{"compound": "Al-doped 4H-SiC (10^20.1 cm⁻³) grown at 1400 °C with an anion share of 1", "method": "VASP (PBEsol)", "base-10 logarithm of the hole concentration per cm³": 19.57, "supersaturation (μ − μ_sat) [eV]": 0.172}
{"compound": "sample of ZnTe grown at 830 °C (anion share 0.8) with 10^17.7 Cu and 10^17.5 S dopant atoms per cubic centimeter", "method": "HSE (33% exact exchange) defect energies in mass action", "base-10 logarithm of the hole concentration per cm³": 17.41, "log10 of the compensating charge density in e/cm³": 12.6, "log10 dopant solubility [cm^-3]": 21.08, "supersaturation (μ − μ_sat) [eV]": -0.836}
{"compound": "ZnSe-based alloy (ZnTe fraction: 11%, dopant: As, doping level: 10^17.3/cm³, growth temp.: 800 °C, anion share: 0.5)", "method": "HSE (33% exact exchange) defect energies in mass action", "base-10 logarithm of the hole concentration per cm³": 12.43}
{"compound": "GaAs with 45% GaP, doped with 10^18.18 cm⁻³ Mg, grown at 1000 °C with anion share 0.5", "method": "VASP (PBEsol with hybrid band edges)", "base-10 logarithm of the hole concentration per cm³": 18.10, "log10 of the compensating charge density in e/cm³": 15.3, "log10 dopant solubility [cm^-3]": 18.81, "supersaturation (μ − μ_sat) [eV]": -0.314}
{"compound": "SnSe, doped with 10^20.2 cm⁻³ Na, grown at 500 °C with anion share 0.8", "method": "VASP (PBEsol)", "base-10 logarithm of the hole concentration per cm³": 20.22, "log10 of the compensating charge density in e/cm³": 14.35, "supersaturation (μ − μ_sat) [eV]": -0.169}
{"compound": "GaAs, doped with 10^18.5 cm⁻³ Be, grown at 550 °C with anion share 0.57 and 10^−1 bar of hydrogen, annealed at 550 °C", "method": "VASP (PBEsol with hybrid band edges)", "base-10 logarithm of the hole concentration per cm³": 18.50, "log10 of the compensating charge density in e/cm³": 13.67, "supersaturation (μ − μ_sat) [eV]": -0.348}
{"compound": "P-doped ZnTe (10^17 cm⁻³) grown at 400 °C with an anion share of 0.3", "method": "VASP (PBEsol)", "base-10 logarithm of the hole concentration per cm³": 16.97, "supersaturation (μ − μ_sat) [eV]": -0.573}
{"compound": "ZnTe, doped with 10^17.75 cm⁻³ P, grown at 1000 °C with anion share 0.5", "method": "VASP (PBEsol with hybrid band edges)", "base-10 logarithm of the hole concentration per cm³": 17.71, "log10 of the compensating charge density in e/cm³": 14.61, "supersaturation (μ − μ_sat) [eV]": -0.686}
{"compound": "Ta-doped WSe2 (10^19.47 cm⁻³) grown at 1100 °C with an anion share of 0.6", "method": "VASP (PBEsol)", "base-10 logarithm of the hole concentration per cm³": 19.30, "log10 dopant solubility [cm^-3]": 21.21, "supersaturation (μ − μ_sat) [eV]": -0.969}
{"compound": "Cd-doped GaAs (10^16 cm⁻³) grown at 1000 °C with an anion share of 0.75", "method": "Our DFT code (r2SCAN)", "base-10 logarithm of the hole concentration per cm³": 15.98, "log10 of the compensating charge density in e/cm³": 15.2, "log10 dopant solubility [cm^-3]": 20.19, "supersaturation (μ − μ_sat) [eV]": -1.54}
{"compound": "GaSb with 10% AlSb, doped with 10^19 cm⁻³ Cd, grown at 525 °C with anion share 0.45", "method": "Our DFT code (r2SCAN)", "base-10 logarithm of the hole concentration per cm³": 19.00, "supersaturation (μ − μ_sat) [eV]": -0.343}
{"compound": "Li-doped CuI (10^18 cm⁻³) grown at 250 °C with an anion share of 0.6", "method": "VASP (PBEsol with hybrid band edges)", "base-10 logarithm of the hole concentration per cm³": 18.59, "acceptor level measured from the valence-band edge [eV]": 0.150}
{"compound": "crystal of WS2 with tantalum doping of 10^19.3 per cm³, thermally annealed at 425 °C following 600 °C growth at anion share 0.3 under hydrogen at 10^−3.5 bar", "method": "VASP (PBEsol with hybrid band edges)", "remark": "hydrogen from H2 or its compound with the anion, whichever gives it the lower chemical potential", "base-10 logarithm of the hole concentration per cm³": 17.93, "supersaturation (μ − μ_sat) [eV]": -0.422}
{"compound": "GaSb, doped with 10^20.01 cm⁻³ Zn, grown at 700 °C with anion share 0.7 and 10^−1 bar of hydrogen, annealed at 400 °C", "method": "HSE (33% exact exchange) defect energies in mass action", "base-10 logarithm of the hole concentration per cm³": 20.01, "log10 of the compensating charge density in e/cm³": 16.67, "log10 dopant solubility [cm^-3]": 20.55, "supersaturation (μ − μ_sat) [eV]": -0.340}
{"compound": "Ge:Ga ([Ga] = 10^20.04 cm⁻³) grown at 700 °C", "method": "VASP (PBEsol with hybrid band edges)", "base-10 logarithm of the hole concentration per cm³": 20.04, "log10 of the compensating charge density in e/cm³": 12.59, "log10 dopant solubility [cm^-3]": 20.49, "supersaturation (μ − μ_sat) [eV]": -0.276}
{"compound": "Ga-doped SiGe (35% Ge, [Ga] = 10^19.4 cm⁻³) grown at 400 °C", "method": "Our DFT code (r2SCAN)", "base-10 logarithm of the hole concentration per cm³": 19.40, "acceptor level measured from the valence-band edge [eV]": 0.0288, "supersaturation (μ − μ_sat) [eV]": -0.0582}